Simulation summary

COOH adsorbed on Mo(110) precovered with 1.1 PhMe per nm² (slab cell with a surface area of 1.75 nm²) was studied in r²SCAN+rVV10//rev-vdW-DF2 (remark: the same calculation in rev-vdW-DF2 missed its lab check on clean surfaces; the clean surface's cell may differ in width), where its adsorption energy penalty vs. the clean surface (positive = weaker binding) equals -0.02 eV.